{"formula": "HfTi₆C₇", "sg": "R-3m, rhombohedral", "case": "under 8 GPa", "xc": "PBE", "electronic density of states near the Fermi level (within about 0.4 eV) [states/eV per atom]": 0.160}
{"formula": "HfZrSnSe₆", "case": "two-dimensional structure, both in-plane lattice constants changed by +4.5%", "xc": "MACE-MPA-0 (machine-learned potential)", "strain energy [meV atom⁻¹]": 34.40, "average in-plane stress (tensile positive) [N/m]": 2.543}
{"formula": "Co₄GeSi₃", "sg": "R3, rhombohedral", "case": "under 16 GPa", "xc": "SevenNet-0 (machine-learned potential)", "minimum optical phonon frequency ω_min at the Γ point (imaginary modes negative) [cm⁻¹]": 171.0}
{"formula": "InGa2AlAs4", "sg": "Cm", "case": "on the lattice of InGa2AlP4", "xc": "HSE06@PBE", "calculated VBM–CBM gap [eV]": 1.76}
{"formula": "W2MoReSe8", "sg": "Pm", "case": "-1.2% uniaxial strain along [100]", "xc": "PBE+D3(BJ)", "atomic volume [A^3/atom]": 20.1}
{"formula": "Mg₅Zn₂O₇", "sg": "C2/m, monoclinic", "xc": "PBE", "calculated VBM–CBM gap [eV]": 2.73}
{"formula": "Ga₂AlAs₃", "sg": "P3m1, trigonal", "xc": "PBE+D3", "calculated E_g (direct) [eV]": 0.939}
{"formula": "Al2PAs", "sg": "R3m", "xc": "HSE06", "calculated VBM–CBM gap [eV]": 2.07}
{"formula": "YFeSi", "sg": "P4/nmm, tetragonal", "xc": "r2SCAN", "electronic density of states near the Fermi level (within about 0.2 eV) [states/eV per atom]": 0.791}
{"formula": "ZnSnO₂", "sg": "P4/nmm, tetragonal", "xc": "SevenNet-l3i5+D3(BJ) (machine-learned potential)", "remark": "without LO-TO splitting", "highest Γ-point phonon frequency [cm⁻¹]": 503}
{"formula": "Ba₂ZrTiO₆", "sg": "P4/mmm, tetragonal", "case": "uniaxial strain ε = +0.5% along [001]", "xc": "PBEsol", "remark": "doubtful", "conduction-band effective mass [m₀]": 0.67}
{"formula": "Bi₃AsO₇", "sg": "P-1, triclinic", "xc": "SevenNet-0+D3(BJ) (machine-learned potential)", "G_VRH [GPa]": 39.75, "Young's modulus (Voigt–Reuss–Hill average) [GPa]": 104.4, "Poisson's ratio (Hill)": 0.314, "longitudinal wave speed c_L in a polycrystal [km s⁻¹]": 4.104, "transverse wave speed c_T in a polycrystalline solid [km s⁻¹]": 2.138, "Debye temperature from elastic constants [K]": 294.6}
{"formula": "TaWP₂Cl₂", "sg": "P-6m2, hexagonal", "xc": "PBE+D3(BJ)", "E_f [eV per atom]": -0.06}
{"formula": "GaIn3N4", "sg": "Pm", "case": "+1% biaxial strain in the (001) plane", "xc": "PBE", "maximum distance from N to its first-shell neighbors [Å]": 2.229, "out-of-plane strain normal to (001) [%]": -0.790}
{"formula": "MgBiSbSe₄", "sg": "C2/m, monoclinic", "case": "uniaxial strain ε = +2% along [100]", "xc": "PBE", "atomic volume [A^3/atom]": 28.5}
{"formula": "rutile stannic oxide", "xc": "PBEsol", "minimum optical phonon frequency ω_min at the Γ point (imaginary modes negative) [cm⁻¹]": 55.06}